First-principles data

Rb4SeS (P4/mmm); optB88-vdW; enthalpy of mixing ΔH_mix from the Fm-3m end members Rb2Se and Rb2S: 3.050 meV per atom